DFT results

crystal & symmetry & theory & wavelength (dip in reflectance) [nm] & reflectance (dip in reflectance) [%] \\
\hline
Y$_3$Zn$_3$Ga$_8$ & Immm & r²SCAN & 600 & 60 \\
Ag2Sn3Se6 & C2/m & r²SCAN & 430 & 34 \\
Ti$_2$NbFe$_3$ & P4/mmm & r²SCAN & 460 & 49 \\
Sc$_3$TiPt$_4$ & I4/mmm & r²SCAN & 460 & 20 \\